Calculated properties

crystal; system; functional; remark; result
diamond (carbon); N_C-As_C pair, charge +1, Cs symmetry, atom: the defect's N, with 2 C and 1 As as neighbours; RPBE at r2SCAN's lattice; -; Einstein frequency along the stiffest axis (all other atoms fixed) 1035 cm^-1
reaction Ir(hfac)(CO)2(g) + 8 O3(g) + 5/2 H2(g) → Ir(s) + 5 CO2(g) + 2 CO(g) + 8 O2(g) + 6 HF(g); hfac: hexafluoroacetylacetonate; CCSD(T) with measured sublimation enthalpies; -; 298 K reaction enthalpy -32.43 eV
non-crystalline GeSe; reaction Ge-Se + NH3 → Ge-NH2 + H-Se of one molecule with one Ge-Se bond, at one 2.4 Å bond picked as typical, with the attacked Ge bonded to 2 Se and 2 Ge, and the leaving Se to 2 Ge at an angle of 96° to the bond, in the product; r2SCAN+rVV10; "a learned potential made the glass; other bonds change too; the attacked bond doesn't fully break"; "distance of the departing selenium atom from the attacked germanium atom 2.59 Å; Ge–N_mol distance at the attacked Ge 2.19 Å; distance between the N of the molecule and the transferred H 2.66 Å; r(leaving Se···transferred H) 1.49 Å"
amorphous In-Ga-Zn oxide (In:Ga:Zn = 4:1:1); "In atom (neighbours O at 2.10, 2.12, 2.15 and 2.23 Å; H at 1.84 Å; nearest metal In at 3.17 Å; 1.84 Å from the defect) at an O vacancy holding two H (charge 0; as two H on metals; the missing O was bonded to 3 In and 1 Zn; nearest metals In at 2.2 Å, Zn at 2.2 Å, In at 2.3 Å, In at 2.5 Å and Ga at 3.2 Å)"; HSE06 on r2SCAN geometries; "such values missed their lab check, which had only other elements; a learned potential made the glass"; "C_Q (e²qQ/h) of ¹¹⁵In 321 MHz; EFG asymmetry parameter η 0.72"